First-principles data

We ran DFT-PBEsol on TiMo$_{2}$RuN$_{4}$ (P$\bar{3}$m1) (remark: without LO-TO splitting) and found that its highest optical phonon frequency at Γ is 577 1/cm. We ran DFT (r2SCAN) on RbAgPo (P4/nmm) (remark: without LO-TO splitting) and found that its highest optical phonon frequency at Γ is 92 1/cm.